DFT results

Calculations on the (001) surface of orthorhombic YFeO3 (Pnma) with r²SCAN+U yield a surface energy per unit area of 1.48 J/m2.
Calculations on Ta<sub>12</sub>MoO<sub>33</sub>(10-1) surface (C2) with r2SCAN yield a surface energy per unit area of 1.00 J/m2.
Calculations on VMn<sub>3</sub>Co<sub>4</sub>(100) surface (Im-3m) with r2SCAN yield a surface energy per unit area of 2.61 J/m2.
With r2SCAN, we obtain for the (114) surface of LaAsO4 (I41/a) a surface energy per unit area of 0.99 J/m2.
With r²SCAN+rVV10, we obtain for Ag<sub>5</sub>Bi<sub>4</sub>S<sub>9</sub>(112) surface (I4/mmm) a surface energy per unit area of 0.53 J/m2.
With r2SCAN, we obtain for Sc<sub>5</sub>Zr<sub>2</sub>Ta<sub>3</sub>Os<sub>10</sub>(105) surface (I4/mmm) a surface energy per unit area of 3.01 J/m2.
Calculations on ZnAl<sub>3</sub>GeN<sub>5</sub>(10-2) surface (P2<sub>1</sub>) with r2SCAN yield a surface energy per unit area of 2.04 J/m2.
With r²SCAN+rVV10, we obtain for La<sub>32</sub>NTe<sub>23</sub>(001) surface (I-4) a surface energy per unit area of 0.88 J/m2.
Calculations on ZnInAlSnN<sub>4</sub>(110) surface (Pc) with r2SCAN yield a surface energy per unit area of 1.62 J/m2.
With r2SCAN, we obtain for the (102) surface of La3NiBi (Pnma) (no spin) a surface energy per unit area of 0.82 J/m2.
With r2SCAN, we obtain for the (10-17) surface of Ni5Ge3 (R-3m) (no spin) a surface energy per unit area of 0.79 J/m2.
With r2SCAN, we obtain for ThNi<sub>2</sub>Ir<sub>3</sub>(21-31) surface (P6/mmm) (no spin) a surface energy per unit area of 2.40 J/m2.
With r2SCAN, we obtain for the (01-1) surface of NiCo3Sn6Te6 (P1) a surface energy per unit area of 0.69 J/m2.
With r2SCAN, we obtain for Sm<sub>23</sub>Mg<sub>4</sub>Pt<sub>7</sub>(0001) surface (P6<sub>3</sub>mc) (another cut) a surface energy per unit area of 1.06 J/m2.
Calculations on Ta<sub>8</sub>Os<sub>3</sub>Ir<sub>5</sub>Be<sub>3</sub>Al<sub>3</sub>Sn<sub>5</sub>(11-20) surface (R3m) with r2SCAN yield a surface energy per unit area of 2.27 J/m2.
With r2SCAN, we obtain for AlCrO<sub>3</sub>(21-30) surface (P6<sub>3</sub>/mmc) a surface energy per unit area of 2.21 J/m2.
With r2SCAN, we obtain for TiTa<sub>2</sub>(111) surface (P4<sub>2</sub>/mnm) a surface energy per unit area of 2.43 J/m2.
Calculations on Mn<sub>3</sub>NiGe<sub>3</sub>(100) surface (Pnma) with r2SCAN yield a surface energy per unit area of 1.40 J/m2.
With r2SCAN, we obtain for AlSi<sub>4</sub>C<sub>4</sub>N(010) surface (Pmn2<sub>1</sub>) (another cut) a surface energy per unit area of 2.60 J/m2.
Calculations on LaNi<sub>2</sub>SbP(201) surface (P4/nmm) (no spin) with r2SCAN yield a surface energy per unit area of 1.12 J/m2.
Calculations on MnFe<sub>5</sub>Si<sub>4</sub>(10-17) surface (R-3m) with r2SCAN yield a surface energy per unit area of 2.19 J/m2.
With r2SCAN, we obtain for Ta<sub>4</sub>Ir<sub>2</sub>N(211) surface (Fd-3m) a surface energy per unit area of 2.66 J/m2.
With PBEsol, we obtain for W<sub>2</sub>Co<sub>3</sub>Ge(21-30) surface (P6<sub>3</sub>/mmc) (no spin) a surface energy per unit area of 2.96 J/m2.
Calculations on the (10-1) surface of alpha-Bi2O3 (P21/c) with r2SCAN yield a surface energy per unit area of 0.40 J/m2.